DFT results

Task: estimate the DFT-PBEsol result for trigonal Ir3Co7 (space group No. 156) (-0.5% biaxial strain in the (0001) plane).
Answer: mean atomic volume 11.7 Å^3/atom

Task: estimate the DFT-PBEsol result for orthorhombic Ca2Si (space group No. 62) (-2% uniaxial strain along [010]).
Answer: mean atomic volume 26.5 Å^3/atom